Computed values

| compound | symmetry | system | theory | remark | result |
|---|---|---|---|---|---|
| TiTa2Si6 | C222 | - | rSCAN | - | near-Fermi-level density of states (DOS, window half-width ≈ 0.2 eV) 0.229 states/eV per atom |
| ordered Ba<sub>0.75</sub>Ca<sub>0.25</sub> | P6<sub>3</sub>/mmc | - | DFT (LDA) | - | near-Fermi-level density of states (DOS, window half-width ≈ 0.2 eV) 1.768 states/eV per atom |
| Ta<sub>2</sub>AuAg | Pmmm | - | DFT-r2SCAN | - | near-Fermi-level density of states (DOS, window half-width ≈ 0.2 eV) 0.683 states/eV per atom; ⟨v<sub>F</sub>⟩ 5.265 10⁵ m/s |
| AlBNSb | P3m1 | - | r2SCAN+rVV10 | doubtful | near-Fermi-level density of states (DOS, window half-width ≈ 0.2 eV) 0.191 states/eV per atom |
| eta2-AlCu | C2/m | +4.5% strain along [001], no Poisson relaxation | DFT (LDA) | - | near-Fermi-level density of states (DOS, window half-width ≈ 0.2 eV) 0.211 states/eV per atom; strain energy per atom 15.98 meV per atom; stress along the uniaxial loading direction (positive for tension) 8.389 GPa |
| Fe<sub>3</sub>Co<sub>2</sub>Mn | P-3m1 | - | DFT-PBEsol | - | near-Fermi-level density of states (DOS, window half-width ≈ 0.2 eV) 0.946 states/eV per atom; spin polarization near the Fermi level 34.16 %; maximum local spin moment 2.653 Bohr magnetons |
| LiCaPb | P-6m2 | - | AM05 | - | near-Fermi-level density of states (DOS, window half-width ≈ 0.2 eV) 0.400 states/eV per atom |
| Tl2SbBr | P-6m2 | - | rev-vdW-DF2 | - | near-Fermi-level density of states (DOS, window half-width ≈ 0.2 eV) 0.273 states/eV per atom |